Computed values

Q: What does HSE06 give for the C–F complex (C_Si–F_C) in 4H-carborundum (occupying the hexagonal Si and quasi-cubic (k) C sites, and after gaining an electron the hexagonal C and hexagonal Si sites, net magnetization 1 μB in charge state -2 and 0 μB in charge state -3, metastable in charge state -3) (remark: one charge is never the lowest (negative U); such values missed their lab check)?
A: The emission FWHM at 0 K for hole capture in charge state -3 is 0.34 eV.

Task: estimate the DD-r2SCAN result for a vacancy of O next to interstitial H in monoclinic HfO2 (P21/c) (on the O site with 4 Hf neighbours at a mean 2.20 Å, net spin 1 μB at charge 0 and 0 μB at charge -1, in a metastable form at charge 0) (remark: one charge is never the lowest (negative U); one vibration describes it poorly; the host also self-traps holes; such values missed their lab check).
Answer: emission FWHM at 0 K for hole capture in charge state -1 0.49 eV

Task: estimate the HSE06 result for S on Si's site next to interstitial F in diamond cubic Si (Fd-3m) (net spin 0 μB at charge +1 and 1 μB at charge 0) (remark: it has rearranged away from the named sites; depends on the cell's size; such values missed their lab check).
Answer: emission FWHM at 0 K for hole capture in charge state 0 0.05 eV

Q: What does HSE06 give for the B–Ca complex (B_Ga–Ca_Ga) in wurtzite gallium mononitride (total spin moment of 1 μB in the 0 charge state and 0 μB in the -1 charge state) (remark: such values missed their lab check)?
A: The full width at half maximum of the emission band at 0 K for electron capture at charge 0 is 0.43 eV.